Simulation summary

r2SCAN+SOC predicts that Ti at the Sc position in PtRh$_{2}$Sc [P4/mmm] (1 of 8 replaced) (remark: doubtful: it includes the strain energy of another functional's geometry) has a substitution energy of 0.1 eV.
r2SCAN+rVV10 gives In substituting for Pd (site 2 of 3) in Zr3Pd4 [R-3] (1 in 16) a substitution energy of 0.8 eV.
PET-OMat-S (machine-learned potential) gives Zr at the W position in CN$_{2}$VW$_{2}$ [P$\bar{6}$m2] (1 of 8 replaced) a substitution energy of -1.0 eV.
HSE06 gives O at the Si position in C40 molybdenum disilicide (1 of 18 replaced) (remark: doubtful: it includes the strain energy of another functional's geometry) a substitution energy of 1.9 eV.
PET-OMat-S (machine-learned potential) gives Sb at the Si position (5-fold site) in Ni$_{2}$Si$_{3}$Zr [C2/m] (1 of 24 replaced) a substitution energy of 1.5 eV.
MACE-MPA-0 (machine-learned potential) gives Na at the Co position in L21 Co$_{2}$FeSi (1 of 16 replaced) a substitution energy of 3.1 eV.
LDA gives an arsenic-on-sulfur substitution (As_S) in trigonal W2SSeTe2 [P3m1, #156] (1/4 substitution) (remark: doubtful: it includes the strain energy of another functional's geometry) a substitution energy of 1.7 eV.
MACE-MPA-0+D3(BJ) (machine-learned potential) predicts that Bi substituting for Si (site 2 of 2) in ScSi2NbO8 [I-4] (1 in 4) has a substitution energy of 5.7 eV.
WC gives Bi at the Y position (site 1 of 2) in S$_{5}$SiY$_{6}$ [C2/m] (1 of 18 replaced) (remark: doubtful: it includes the strain energy of another functional's geometry) a substitution energy of 4.4 eV.
PBEsol predicts that Si substituting for Sb (site 1 of 3) in GaAl5As3Sb3 [Pmm2] (1 in 6) has a substitution energy of 0.9 eV.
r2SCAN+rVV10 gives Ge substituting for S in 2H-WS2 [P63/mmc] (1 in 16) a substitution energy of 4.0 eV.
PET-OMat-S (machine-learned potential) predicts that Ba at the Ca position in CaAl$_{2}$S$_{4}$ (calcium thioaluminate) [I422] (1 of 4 replaced) has a substitution energy of -0.6 eV.
PBEsol gives Sc at the Sn position in stannite-type CZTS (1 of 5 replaced) a substitution energy of -2.8 eV.
MACE-MPA-0 (machine-learned potential) gives Pt at the Pd position (5-fold site) in AlPd$_{3}$Si$_{4}$Sr$_{2}$ [C222] (1 of 9 replaced) a substitution energy of -0.7 eV.
HSE06 predicts that Sc at the Hf position in Hf$_{3}$La$_{2}$O$_{9}$ [I23] (1 of 6 replaced) (remark: doubtful: it includes the strain energy of another functional's geometry) has a substitution energy of 3.4 eV.
SG4 gives In at the Ti position in O$_{5}$Ti$_{4}$ [I4/m] (1 of 16 replaced) (remark: doubtful: it includes the strain energy of another functional's geometry) a substitution energy of 5.3 eV.
PBEsol gives Cr at the W position in O$_{6}$V$_{2}$W [P4$_{2}$/mnm] (1 of 4 replaced) a substitution energy of -0.2 eV.
LDA gives H at the F position in FK$_{3}$O$_{4}$Se [I4/mcm] (1 of 4 replaced) (remark: doubtful: it includes the strain energy of another functional's geometry) a substitution energy of 5.1 eV.
HSE06 gives Sn at the Ga position in GaHfPt [P$\bar{6}$2c] (1 of 12 replaced) a substitution energy of 0.5 eV.
PBEsol predicts that Hf at the Ti position (11-fold site) in GeMnTi [Ima2] (1 of 12 replaced) has a substitution energy of 0.1 eV.
rev-vdW-DF2 gives Sb substituting for Fe in FeIn2O4 [I41/amd] (1 in 4) (remark: doubtful: it includes the strain energy of another functional's geometry) a substitution energy of 0.9 eV.
HSE06 predicts that Se at the N position in Co$_{3}$N (tricobalt nitride) [P6$_{3}$22] (1 of 6 replaced) (remark: doubtful: the cell isn't fully relaxed) has a substitution energy of -0.2 eV.
HSE06 gives Ti at the Sc position (11-fold site) in Pt$_{2}$Sc$_{4}$Zn [R$\bar{3}$m] (1 of 16 replaced) a substitution energy of 1.0 eV.
HSE06 predicts that Sc at the Ca position in CaAl$_{2}$O$_{4}$ (monocalcium aluminate) [P2$_{1}$/m] (1 of 4 replaced) (remark: doubtful: it includes the strain energy of another functional's geometry) has a substitution energy of 1.3 eV.